Computed values

Compound & System & Functional & Remark & Result \\
\hline
polar orthorhombic (space group No. 29) HfO2 co-substituted with La (3.12% of cation sites) and Y (3.12% of cation sites) plus compensating O-site vacancies (1.56% of O sites) & 0 GPa, Hf30LaYO63 quasirandom supercell, single configuration & r²SCAN+rVV10 & - & V/N_cation 33.55 Å3; mean displacement of the anions along the polar axis from the cubic fluorite positions 0.281 angstrom \\
Ce-doped polar orthorhombic ZrO2 (Pca2₁) with Ce on 6.25% of cation sites & (001) layer under equibiaxial strain of +3%, one Zr30Ce2O64 special quasi-random cell, domain-wall-free switching with interchange of spacer and polar sublayers & r²SCAN+rVV10 & - & saddle-point volume per cation site 36.03 Å3; theoretical bandgap (at the transition state) 2.3 eV \\
Zn and Sn co-doped wurtzite AlN (25% and 25% of cation sites, respectively) & unstressed, one Al24Zn12Sn12N48 SQS, +P to −P along the lowest unconstrained path located, 48 f.u. switched & r²SCAN+rVV10 & - & saddle-point volume per cation site 24.08 Å3; c/a ratio at the transition state 1.620; theoretical bandgap (at the transition state) 0.7 eV \\
Be and Ge co-doped wurtzite GaN (8.33% and 8.33% of cation sites, respectively) & unstressed, one Ga40Be4Ge4N48 SQS, +P to −P along the lowest unconstrained path located, 48 f.u. switched & r²SCAN+rVV10 & - & saddle-point volume per cation site 22.49 Å3; c/a ratio at the transition state 1.650; theoretical bandgap (at the transition state) 2.1 eV \\
ZrO2 (polar orthorhombic Pca2₁) doped with Nd on 6.25% of the cation sublattice and charge-balanced by vacancies on 1.56% of O sites & coherent with the (111) plane of the polar phase at -2% biaxial strain, in its own most stable orientation, one SQS supercell (Zr30Nd2O63) & r²SCAN+rVV10 & - & V/N_cation 33.90 Å3; half the trace of the in-plane stress tensor (tensile positive) -6.7 GPa \\
Hf0.5Zr0.5O2 (polar orthorhombic Pca2₁) doped with Sr on 3.12% of the cation sublattice and charge-balanced by vacancies on 1.56% of O sites & (111) layer under equibiaxial strain of -1%, one Zr16Hf15SrO63 special quasi-random cell, domain-wall-free switching with interchange of spacer and polar sublayers & r²SCAN+rVV10 & - & saddle-point volume per cation site 33.69 Å3; theoretical bandgap (at the transition state) 4.3 eV \\
polar Pca2₁ phase of Hf0.5Zr0.5O2 with 3.12 cat.% Zn and 3.12 cat.% W & at zero stress, one Hf15Zr15ZnWO64 SQS realization, spatially uniform switching, roles of polar and spacer layers exchanged & r²SCAN+rVV10 & another path to the same state is lower & saddle-point volume per cation site 35.63 Å3; theoretical bandgap (at the transition state) 3.2 eV \\
ferroelectric orthorhombic ZrO2 (space group Pca21) with 1.56% of the anion sites occupied by N and 1.56% by H & relaxed lattice, Zr32O62NH simulation cell & r²SCAN+rVV10 & - & V/N_cation 33.92 Å3; mean displacement of the anions along the polar axis from the cubic fluorite positions 0.286 angstrom \\